Computed values

With HSE06 hybrid DFT, we obtain for BaHgAsH (P4/nmm) (-0.5% biaxial strain in the (001) plane) (remark: doubtful: it relaxed to a cell whose proportions differ from the given one's by over 8%) an atomic volume of 23 Å^3/atom.

With r2SCAN meta-GGA, we obtain for Sc2SnN (Immm) an atomic volume of 20 Å^3/atom.

Calculations on Sn₆Si₃Ge (R3m) with GFN1-xTB (tight binding) yield an atomic volume of 29 Å^3/atom.

With PET-MAD-S 1.6 (machine-learned potential), we obtain for NaAlAsH (P6₃mc) (at 9 GPa) an atomic volume of 15 Å^3/atom.